DFT results

Compound, Symmetry, System, Method, Remark, Result, measured
Sr₂HFCl₂, #115, -, TPSS, -, computed band gap 4.66 eV, -
Rh2Co3Ni, C2/m, -1% uniaxial strain along [001], SevenNet-l3i5 (machine-learned potential), -, lowest optical phonon at the zone centre (negative if imaginary) 102.2 cm⁻¹, -
Y2Ru3Pt, R-3m, -, PBEsol, -, density of states within about 0.2 eV of the Fermi level 0.737 states/eV per atom; shear modulus (Hill average) 66.74 GPa; Young's modulus (Hill average) 178.8 GPa; elastic constant C11 279.4 GPa; elastic constant C12 175.5 GPa; elastic constant C13 118.0 GPa, -
AgCuZnSiSe4, I-4, -0.5% biaxial strain in the (100) plane, HSE06, -, "computed smallest direct gap 1.436 eV; energy relative to the unstrained cell 0.242 meV/atom; mean in-plane stress, positive in tension -0.346 GPa", -
ordered GaAs₀.₄Sb₀.₆, #119, -, r2SCAN-L, -, computed band gap 0.25 eV, -
K4AuBr2Cl, P2/m, -, PET-OMAD-S (machine-learned potential), -, volume 34.4 Å³ per atom, -
K₂GeCl₆, #87, -, r²SCAN, -, computed band gap 2.44 eV, -
RuAl₄, #187, on the lattice of AgAl4, HSEsol, -, density of states within about 0.2 eV of the Fermi level 0.381 states/eV per atom, -
La₃MnN, #123, -, HSE06, doubtful, net moment 0.66 μB per atom, -
Ta₈Al, #139, +0.5% biaxial strain in the (001) plane, PET-OMAD-S (machine-learned potential), without LO-TO splitting, top optical phonon 307 cm⁻¹, -
HgTl₂Cl₂, #139, -, PBEsol, -, energy of formation -0.64 eV per atom, -
KNa₂Au₃SbP, #160, -, SOGGA, -, elastic constant C44 17.64 GPa; Poisson's ratio (Hill average) 0.299; longitudinal speed of sound in a polycrystal 2.753 km/s; transverse speed of sound in a polycrystal 1.475 km/s; elastic Debye temperature 170.4 K, -
VPd₂Au, #123, +1.5% uniaxial strain along [100], HSE06, -, "density of states within about 0.2 eV of the Fermi level 0.678 states/eV per atom; mean Fermi velocity 4.636 10⁵ m/s; energy relative to the unstrained cell 0.820 meV/atom; uniaxial stress, positive in tension 1.977 GPa", -
ZrTa₂C, #65, -, PBEsol, -, lowest optical phonon at the zone centre (negative if imaginary) 113.4 cm⁻¹, -
CsBeBrCl2, Cc, "+2.4% uniaxial strain along [100], other dimensions held", r²SCAN, -, static permittivity 5.2, -
LaCo₄Al₃, #166, -, PET-OMat-S (machine-learned potential), without LO-TO splitting, top optical phonon 384 cm⁻¹, -
Ta₃WSi₂, #42, -, LDA, -, density of states within about 0.2 eV of the Fermi level 0.746 states/eV per atom, -
rock-salt zirconium nitride, -, +1.2% uniaxial strain along [001], PBEsol, -, resistivity at 300 K 11.7 μΩ cm, "unstrained ZrN (NaCl type, Fm-3m): resistivity 13.6 μΩ cm (298 K)"
PdSiGe, Pmn21, -, HSE06, -, energy of formation -0.27 eV per atom, -
LaZnPO, #166, -1.5% uniaxial strain along [11-20], HSE03, -, "computed smallest direct gap 1.815 eV; energy relative to the unstrained cell 1.971 meV/atom; uniaxial stress, positive in tension -2.278 GPa", unstrained LaZnPO (P4/nmm): band gap 1.5 eV (approximate)
Sr₅CaO₆, #12, -, r2SCAN+D3(BJ)-ATM, -, static permittivity 17.2, -
B2 PdCu, #221, at 16 GPa, LDA, -, density of states within about 0.2 eV of the Fermi level 0.921 states/eV per atom; mean Fermi velocity 3.332 10⁵ m/s, -
LiFe₂IO₆, #146, -, r2SCAN+rVV10, -, energy of formation -1.31 eV per atom, -
In₅N₄P, #160, -2.25% uniaxial strain along [0001], PET-OMat-S (machine-learned potential), -, "energy relative to the unstrained cell 4.702 meV/atom; uniaxial stress, positive in tension -3.668 GPa", -
B2 RhAl, Pm-3m, -1% biaxial strain in the (110) plane, PBEsol, without LO-TO splitting, top optical phonon 310 cm⁻¹, -
NbMo₂Pt, #40, -, PET-MAD-S 1.6 (machine-learned potential), -, energy of formation -0.25 eV per atom, -
NbMoPt₆, #187, -, rSCAN, -, density of states within about 0.4 eV of the Fermi level 0.620 states/eV per atom, -
Rb₂AgNbO₄, #121, -, r²SCAN, -, mean electron mass 0.59 electron masses, -
MgBeCd₄Se₂Te₄, #5, "+2% uniaxial strain along [010], other dimensions held", HSE06, -, computed band gap 1.68 eV, -
MgZn₅Te₆, #156, -, PBEsol, without LO-TO splitting, top optical phonon 288 cm⁻¹, -
CoCrO3, R-3, -, MACE-MPA-0 (machine-learned potential), -, volume 9.8 Å³ per atom, -
BaAg₂SiSe₄, #121, +1% biaxial strain in the (001) plane, r²SCAN, without LO-TO splitting, top optical phonon 405 cm⁻¹, -